Q: What does HSE06 hybrid DFT give for Sc2HfGa (110) (space group #123) (t_film = 4.5 Å)?
A: The electron work function is 3.65 eV.

Q: What does r2SCAN meta-GGA give for MgSc4Ag5 (101) (space group #123) (t_film = 9.8 Å)?
A: The electron work function is 3.58 eV.

Q: What does HSE06 hybrid DFT give for Sc6Sn2N (111) (space group #225) (t_film = 10.3 Å)?
A: The electron work function is 3.82 eV.

Q: What does HSE06 hybrid DFT give for Ta2RuSi2 (100) (space group #12) (t_film = 8.6 Å)?
A: The electron work function is 4.22 eV.

Q: What does TM give for TiPt5 (100) (space group #65) (t_film = 3.9 Å)?
A: The electron work function is 5.34 eV.

Q: What does optB86b-vdW give for the (110) surface of CrNi5 (space group P4/mmm) (6.9 Å film) (remark: doubtful)?
A: The electron work function is 5.00 eV.

Q: What does DFT (PBEsol) give for YNi2Zn (001) (space group #51) (t_film = 6.5 Å)?
A: The electron work function is 3.57 eV.

Q: What does r2SCAN meta-GGA give for ordered NbW0.5Mo0.5 (110) (space group #216) (t_film = 4.5 Å)?
A: The electron work function is 4.42 eV.

Q: What does HSE06 hybrid DFT give for the (100) surface of ThAsS (space group P4/nmm) (6.0 Å film)?
A: The electron work function is 3.42 eV.

Task: estimate the DFT-LDA result for the (11-20) surface of RbIrPoO6 (space group P312) (5.5 Å film).
Answer: electron work function 5.84 eV

Q: What does HSE06+D3(BJ) give for a free-standing 2D crystal of HfVSe3Te (space group #8) (2 layers thick) (remark: doubtful)?
A: The electron work function is 5.75 eV.

Task: estimate the DFT-LDA result for KRh2P2 (101) (space group #139) (t_film = 11.1 Å).
Answer: electron work function 4.60 eV

Q: What does r2SCAN meta-GGA give for the (001) surface of MgCo4Sn6 (space group I-42m) (9.3 Å film)?
A: The electron work function is 4.74 eV.

Q: What does HSE06 hybrid DFT give for neutral S on the Se site (site 2 of 5) in a sheet of Hf2TaSSe5 (27-atom supercell)?
A: The electron work function is 4.92 eV.

Q: What does MGGAC give for ZrTiPdIn (110) (space group #99) (t_film = 12.8 Å)?
A: The electron work function is 4.16 eV.

Task: estimate the r2SCAN meta-GGA result for Y5RhPd4 (110) (space group #123) (t_film = 9.8 Å).
Answer: electron work function 3.27 eV